According to rev-vdW-DF2, Bi₂Cs₂HgRb₂ (R3̄m) (remark: doubtful: it includes the strain energy of another functional's geometry) has an E_f of -0.40 eV atom⁻¹.
At the LAK level, NbO₁₄Sb₃Sr₄ (Cm) (remark: doubtful: it includes the strain energy of another functional's geometry) shows an E_f of -2.56 eV atom⁻¹.
According to DFT (PBEsol), AsHf₂ (P6̄2m) has an E_f of -0.79 eV atom⁻¹.
At the rMS-RPBEl level, La2Pd5PtGa (Cm) (remark: doubtful: it includes the strain energy of another functional's geometry) shows an E_f of -0.85 eV atom⁻¹.
According to r2SCAN meta-GGA, Ba3SrZn8Al2Sn6 (Fmm2) has an E_f of -0.41 eV atom⁻¹.
According to PET-OMat-S (machine-learned potential), Nb4GaSb2 (I4/mcm) has an E_f of -0.30 eV atom⁻¹.
According to SG4, AlPt₈ (I4/mmm) (remark: doubtful: it includes the strain energy of another functional's geometry) has an E_f of -0.32 eV atom⁻¹.
According to mBEEF, CrS₄Sb₃Se₄ (C2/m) (remark: doubtful: it includes the strain energy of another functional's geometry) has an E_f of -0.27 eV atom⁻¹.
According to DFT-LDA, Al₃Ga₃In₂N₈ (R3m) (remark: doubtful: it includes the strain energy of another functional's geometry) has an E_f of -0.65 eV atom⁻¹.
According to r2SCAN+SOC, Ga₅IrSc₃ (P6̄2m) (remark: doubtful: it includes the strain energy of another functional's geometry) has an E_f of -0.82 eV atom⁻¹.
At the HSE06 hybrid DFT level, Mg2InCuAl3Ge2 (Amm2) shows an E_f of -0.08 eV atom⁻¹.
At the PET-OMat-S (machine-learned potential) level, MgAgCuIn (F-43m) shows an E_f of -0.09 eV atom⁻¹.
According to r2SCAN meta-GGA, BaCa₃N₂Sb₂Sr₂ (Fmmm) has an E_f of -1.15 eV atom⁻¹.
According to r2SCAN+SOC, IrRh3 (I4/mmm) has an E_f of -0.02 eV atom⁻¹.
According to r2SCAN meta-GGA, Co₂Ge₇Hf₄Ni₂Si (Cm) has an E_f of -0.36 eV atom⁻¹.
According to BLYP, Li₄NbS₈TaV₂ (Imm2) (remark: doubtful: it includes the strain energy of another functional's geometry) has an E_f of -1.25 eV atom⁻¹.